DFT results

compound; symmetry; case; method; remark; result
ThCl4; I41/a; holes; HSE06 + spin-orbit coupling; -; "Seebeck coefficient (1e+18 cm⁻³ doping, 600 K) 594 μV/K; Seebeck coefficient (1e+19 cm⁻³ doping, 600 K) 397 μV/K; Seebeck coefficient (1e+20 cm⁻³ doping, 600 K) 211 μV/K; Seebeck coefficient (1e+21 cm⁻³ doping, 600 K) 88 μV/K"
Ba3Mn2O8; R-3m; at 300 K; r2SCAN+U; -; "κ_ph ∥ a 0.93 W/mK; lattice contribution to the b-axis thermal conductivity 0.93 W/mK; c-axis lattice thermal conductivity 1.1 W/mK"
Sr₂BiV₃O₁₁; P-1; conduction electrons; r2SCAN + spin-orbit coupling; The electrons are so heavy that they may hop rather than move in bands, which the calculation assumes; "Seebeck coefficient (1e+18 cm⁻³ doping, 900 K) -781 μV/K; Seebeck coefficient (1e+19 cm⁻³ doping, 900 K) -582 μV/K; Seebeck coefficient (1e+20 cm⁻³ doping, 900 K) -384 μV/K; Seebeck coefficient (1e+21 cm⁻³ doping, 900 K) -180 μV/K"
LiCrMo₂O₈; P-1; -; r2SCAN+U; -; "Mo a-axis RMS displacement at 298 K 0.080 Å; root-mean-square displacement of molybdenum atoms along b at 298 K 0.075 Å; u_rms,∥c(Mo, 298 K) 0.097 Å; O a-axis RMS displacement at 298 K 0.105 Å; root-mean-square displacement of oxygen atoms along b at 298 K 0.111 Å; u_rms,∥c(O, 298 K) 0.117 Å"
Li2In; Cmcm; -; DFT-r2SCAN; -; "temperature coefficient of resistivity at 300 K 0.37 % per K; electrical resistivity at 77 K 2.5 micro-ohm cm; resistivity of a 8 nm nanowire along the most favorable of the three axes at 300 K 23 micro-ohm cm; current-weighted electron mean free path at 300 K 11 nm; Drude relaxation time at 300 K 11 fs; electronic heat conductivity λ_e at 300 K by the Wiedemann–Franz–Lorenz law 48 W/mK"
Ge; P43212; electrons; HSE06 + spin-orbit coupling; -; "maximum PF/τ at 300 K with a Seebeck coefficient of at least 100 μV/K in magnitude 5.3 ×10¹⁰ W/(m K² s); maximum PF/τ at 600 K with a Seebeck coefficient of at least 100 μV/K in magnitude 99 ×10¹⁰ W/(m K² s)"
BaLaAuTe₂S; Cmcm; -; r2SCAN + spin-orbit coupling; The undoped crystal's own electrons and holes change the coefficient by 10 μV/K or more up to 10¹⁸ per cm³ at 900 K, and the second set's often at heavier doping and lower temperature too. Those values hang on the gap, and on giving electrons and holes the same relaxation time. r2SCAN usually makes a gap too narrow; "S_a (undoped, 600 K) -80 μV/K; S_a (undoped, 900 K) -136 μV/K; S_b (undoped, 600 K) 83 μV/K; S_b (undoped, 900 K) 94 μV/K; Seebeck coefficient S_c of the undoped material at 600 K -566 μV/K; Seebeck coefficient S_c of the undoped material at 900 K -387 μV/K"
Ti₄As₃; I-43d; -; DFT-r2SCAN; -; "superconducting gap Δ 1.2 meV; relative variation of the superconducting energy gap Δ 19 %; London penetration depth λ_L 99 nm; coherence length ξ 23 nm; Sommerfeld constant γ including the electron-phonon factor (1 + λ) 24 mJ/(K² mol of formula units); DOS at E_F summed over both spin channels 0.81 per eV per atom"
BaGa2GeSe6; P1; holes; HSE06 + spin-orbit coupling; -; "Seebeck coefficient (1e+18 cm⁻³ doping, 300 K) 498 μV/K; Seebeck coefficient (1e+19 cm⁻³ doping, 300 K) 307 μV/K; Seebeck coefficient (1e+20 cm⁻³ doping, 300 K) 161 μV/K; Seebeck coefficient (1e+21 cm⁻³ doping, 300 K) 90 μV/K"
Ba4RhSbO8; Cmmm; at 300 K; DFT-r2SCAN; -; "phonon frequency at 50% of cumulative κ_lat (grain size 100 nm) 64 1/cm; phonon frequency at 90% of cumulative κ_lat (grain size 100 nm) 317 1/cm"
SrPdP₂O₇; Imma; -; DFT-r2SCAN; "has imaginary modes; without LO-TO splitting"; highest phonon wavenumber at q = 0 (without LO–TO splitting) 1236 1/cm
Sc5ZrZn4; P4/mmm; -; DFT-r2SCAN; -; "plasma frequency along the a axis 3.9 eV; c-axis plasma frequency 2.0 eV"